Computed values

HfW (Cmmm), (100) surface plane, t$_{film}$ = 8.3 Å / DFT (PBE) / average nearest-neighbor distance 2.743 Å / separation of the film's two opposite outermost atomic planes 6.680 Å / minimum interatomic distance 2.665 Å
PbSnSTe (R3m), (11$\bar{2}$0) surface plane, t$_{film}$ = 6.5 Å / DFT (PBEsol) / average nearest-neighbor distance 2.718 Å / separation of the film's two opposite outermost atomic planes 4.551 Å / minimum interatomic distance 2.431 Å
rhombohedral graphite (C) (R-3m), sheet, 2 layers / rVV10 / average nearest-neighbor distance 1.426 Å / distance between the outermost atomic planes 3.408 Å / mean interlayer d-spacing 3.407 Å
Li2VMoO4 (C2/m), (010) surface, 4.1 Å film / DFT (PBEsol) / average nearest-neighbor distance 1.938 Å / separation of the film's two opposite outermost atomic planes 2.860 Å / minimum interatomic distance 1.893 Å
TiSnSe$_4$ (P2/m), freestanding sheet, 1-layer-thick film / PBE+D3(BJ) / average nearest-neighbor distance 2.598 Å / distance between the outermost atomic planes 3.186 Å / length of lattice vector a 3.592 Å / unit-cell parameter b 6.560 Å
alpha-GeSe (Pnma), freestanding sheet, 1-layer-thick film / rev-vdW-DF2 / average nearest-neighbor distance 2.544 Å / distance between the outermost atomic planes 2.586 Å / length of lattice vector a 3.953 Å / unit-cell parameter b 4.255 Å
CrB-type ZrNi, (001) surface plane, t$_{film}$ = 8.1 Å / DFT (PBE) / average nearest-neighbor distance 2.576 Å / separation of the film's two opposite outermost atomic planes 5.953 Å / minimum interatomic distance 2.565 Å
WGeSi (Cmcm), (001) surface plane, t$_{film}$ = 9.2 Å / DFT (PBEsol) / average nearest-neighbor distance 2.550 Å / separation of the film's two opposite outermost atomic planes 7.413 Å / minimum interatomic distance 2.512 Å